{"compound": "RhPtAl2", "space_group": "P4/mmm", "method": "SOGGA", "remark": "doubtful: the cell and its end members may not have kept one structure", "energy relative to the composition-weighted average of RhAl and PtAl in their Pm3̄m forms [meV atom⁻¹]": -9.969}
{"compound": "Pt3RhAl4", "space_group": "Im-3m", "method": "SCAN", "remark": "doubtful: the cell and its end members may not have kept one structure", "energy relative to the composition-weighted average of RhAl and PtAl in their Pm3̄m forms [meV atom⁻¹]": 11.73}